DFT results

Cr1 V1 (Pm$\bar{3}$m, cubic)
functional: r2SCAN meta-GGA
elastic constant (C11): 279 GPa
elastic constant (C12): 65.0 GPa
elastic constant (C44): 49.4 GPa

Mn2 Rh1 Se4 (Cm, monoclinic)
functional: r2SCAN meta-GGA
elastic constant (C46): -0.1 GPa

Hf1 Mo3 (Immm, orthorhombic)
functional: r2SCAN meta-GGA
elastic constant (C11): 379 GPa
elastic constant (C12): 133 GPa
elastic constant (C13): 129 GPa
elastic constant (C22): 325 GPa
elastic constant (C23): 193 GPa
elastic constant (C33): 319 GPa

Au2 Cu4 La3 (C2/m, monoclinic)
functional: r2SCAN meta-GGA
elastic constant (C11): 98.3 GPa
elastic constant (C12): 74.8 GPa
elastic constant (C13): 60.1 GPa
elastic constant (C22): 119 GPa
elastic constant (C23): 73.4 GPa
elastic constant (C33): 98.5 GPa

NaBiO2 (C2/c)
functional: r2SCAN meta-GGA
elastic constant (C44): 25.4 GPa
elastic constant (C55): 47.0 GPa
elastic constant (C66): 14.7 GPa
elastic constant (C15): -7.1 GPa
elastic constant (C25): 0.9 GPa
elastic constant (C35): -9.2 GPa

La2 Ru1 Zn4 (P4/nmm, tetragonal)
functional: r2SCAN meta-GGA
elastic constant (C11): 123 GPa
elastic constant (C12): 66.2 GPa
elastic constant (C13): 61.0 GPa
elastic constant (C33): 139 GPa
elastic constant (C44): 40.0 GPa
elastic constant (C66): 51.4 GPa

Ag2Hf(PO4)2 (P-3)
functional: r2SCAN meta-GGA
elastic constant (C15): 2.4 GPa

Cs1 Lu1 O8 W2 (P2/c, monoclinic)
functional: r2SCAN meta-GGA
elastic constant (C44): 50.7 GPa
elastic constant (C55): 19.8 GPa
elastic constant (C66): 24.8 GPa
elastic constant (C15): -1.4 GPa
elastic constant (C25): 1.7 GPa
elastic constant (C35): -15.3 GPa

O6 P2 Pd1 (Pmna, orthorhombic)
functional: r2SCAN meta-GGA
elastic constant (C44): 16.3 GPa
elastic constant (C55): 6.5 GPa
elastic constant (C66): 18.3 GPa

orthorhombic Ru$_2$Si$_3$
functional: r2SCAN meta-GGA
elastic constant (C44): 140 GPa
elastic constant (C55): 106 GPa
elastic constant (C66): 147 GPa

AuIrTe4 (P2/m)
functional: r2SCAN+rVV10
elastic constant (C11): 63.1 GPa
elastic constant (C12): 37.9 GPa
elastic constant (C13): 9.5 GPa
elastic constant (C22): 158 GPa
elastic constant (C23): 31.2 GPa
elastic constant (C33): 72.7 GPa

Nb1 Ni1 Rh1 (Amm2, orthorhombic)
functional: r2SCAN meta-GGA
elastic constant (C11): 294 GPa
elastic constant (C12): 232 GPa
elastic constant (C13): 166 GPa
elastic constant (C22): 286 GPa
elastic constant (C23): 209 GPa
elastic constant (C33): 291 GPa